When rhombohedral Ag7SnSe6 in R3 is calculated with r2SCAN, the Ag 4d PDOS per atom integrated over occupied states is 9.8, the Ag 4d-band center vs. EF (occupied states) is -3.78 eV, the Sn 5s PDOS per atom integrated over occupied states is 1.4, the Sn 5s-band center vs. EF (occupied states) is -7.42 eV, the Sn 5p PDOS per atom integrated over occupied states is 2.0 and the Se 4p PDOS per atom integrated over occupied states is 4.7. We ran r2SCAN+rVV10 on monoclinic KMgInP2 in C2/m and found that its average Bader volume of K is 23.9 Å^3, its average Bader volume of Mg is 6.3 Å^3, its average Bader volume of In is 23.2 Å^3 and its average Bader volume of P is 40.0 Å^3. We ran r2SCAN+rVV10 on trigonal Fr3P2Cl9 in P-3m1 and found that its me* in the ab plane is 0.69 m0 and its effective mass of electrons along the crystallographic c axis is 0.61 m0. When La3PdC in C2/m is calculated with r2SCAN, the C 2p PDOS per atom integrated over occupied states is 3.1 and the C 2p-band center vs. EF (occupied states) is -1.83 eV. We ran r2SCAN on Ca2AgZn3Al4 in P-4m2 and found that its average Bader volume of Ca is 14.6 Å^3, its average Bader volume of Ag is 27.1 Å^3, its average Bader volume of Zn is 25.6 Å^3 and its average Bader volume of Al is 15.6 Å^3. We ran r2SCAN on BaAu2GaSi in P4/nmm and found that its unscreened free-carrier plasma energy ħω_p is 4.93 eV, its minimum unscreened ħω_p over polarizations is 4.39 eV, its energy of the lowest plasmon mode is 11.79 eV, its LSPR quality factor −ε′/ε″ (λ = 633 nm) is 0.28, its total solar absorptance of an opaque surface is 38 % and its luminous transmittance T_lum for a 10 nm thin film is 28 %. When tetragonal MoNi5Cu2 in I4/mmm is calculated with r2SCAN, the V/N is 11.3 Å^3/atom. We ran r2SCAN on RhCuZnIn in F-43m and found that its real permittivity ε′ at 633 nm is -4.9 and its ε2 at 633 nm is 8.3.